First-principles data

Crystal	Theory	Remark	Result
MoTeS/WTe2 van der Waals heterostructure	HSE06 with r²SCAN's spin-orbit shift	unreliable, as it has next to no gap	calculated energy gap of WTe2 1.14 eV; calculated energy gap of MoTeS 1.49 eV
ZrSe2/HfS2 van der Waals heterostructure	HSE06 with r²SCAN's spin-orbit shift	-	calculated energy gap of HfS2 2.01 eV; calculated energy gap of ZrSe2 1.08 eV
SnS2/SiH van der Waals heterostructure	HSE06 with r²SCAN's spin-orbit shift	unreliable, as it has next to no gap	calculated energy gap of SiH 2.91 eV; calculated energy gap of SnS2 2.46 eV
WTeS/Mo0.25W0.75Te2 van der Waals heterostructure	HSE06 with r²SCAN's spin-orbit shift	-	calculated energy gap of Mo0.25W0.75Te2 1.22 eV; calculated energy gap of WTeS 1.65 eV